DFT results

| Compound | System | Functional | Remark | Result |
|---|---|---|---|---|
| Si-terminated C49-TiSi2(021) slab (cell edges a < c < b) with adsorbed SiBrN(CH3)2 | - | RPBE//rev-vdW-DF2 | the same calculation in rev-vdW-DF2 missed its lab check | formation energy relative to CH4(g), NH3(g), SiH4(g), HBr(g) and H2(g) 1.08 eV |
| Rh(CH3)(PF3)2 adsorbed on the Rh (100) facet | - | optB88-vdW//rev-vdW-DF2 | the same calculation in rev-vdW-DF2 missed its lab check; a bond is so stretched that an adsorbate may be little more than its pieces | formation energy relative to Rh(s), CH4(g), HF(g), PH3(g) and H2(g) -5.42 eV |
| SiH2OC(CH3)(CHC(CH3)(O)) adsorbed on Ru(10-11) | - | optB88-vdW//rev-vdW-DF2 | the same calculation in rev-vdW-DF2 missed its lab check; some starts fell apart, so it may be short-lived | formation energy w.r.t. CH4(g) + H2O(g) + SiH4(g) + H2(g) 1.54 eV |
| Zn_i point defect near the interface of a-HfO2 on a-InGaZn4O7 | 3.9 Å into the amorphous InGaZn4O7 from interface 2, bonded to 4 O at charge +2, Fermi level at the VBM of amorphous InGaZn4O7, against hcp Zn | HSE06 | one site in one model; the defect moves or rebonds away from this site; a hybrid's energy for a metal is a doubtful reference; not checked against measurements | formation energy of the defect with charge q = +2 -5.43 eV |
| silicon monovacancy near the interface of HfO2 with the (001) face of silicon | 3.0 Å into the Si from interface 2, the lower (001) face of Si against HfO2, at a site bonded to 4 Si, Fermi level at the VBM of Si, against Si | r²SCAN | one site in one model; a broken-symmetry spin state; not checked against measurements | formation energy of the defect with charge q = 0 3.60 eV |
| O_i point defect near the interface of a-Al2O3 on a-In3GaZn2O8 | distance to interface 1 = 1.3 Å, in a-Al2O3, CN(O) = 2 at q = +2, CN(Al) = 3 at q = -2, E_F - E_VBM(a-In3GaZn2O8) = 0, μ referenced to O2 molecules | HISS | one site in one model; includes a wider rearrangement of the stack; not converged with the cell's size; not checked against measurements | formation energy of the defect with charge q = 0 1.57 eV |
| Ge vacancy near the interface of pseudomorphic Si on Si0.75Ge0.25(001) | 7.5 Å inside the Si0.75Ge0.25 at interface 1, a site bonded to 2 Ge and 2 Si, Fermi level at Si0.75Ge0.25 VBM, with Ge as reservoir | r²SCAN | one site in one model; includes a wider rearrangement of the stack; not checked against measurements | formation energy of the defect with charge q = +2 3.62 eV; formation energy of the defect with charge q = +1 3.43 eV; formation energy of the defect with charge q = 0 3.40 eV; formation energy of the defect with charge q = -1 3.70 eV |
| Al(C2H5)(acac) adsorbed on Al/Cu-terminated θ-CuAl2(101) | acac: acetylacetonate | r²SCAN+rVV10//rev-vdW-DF2 | the same calculation in rev-vdW-DF2 missed its lab check | formation energy relative to Al(s), CH4(g), H2O(g) and H2(g) 4.15 eV |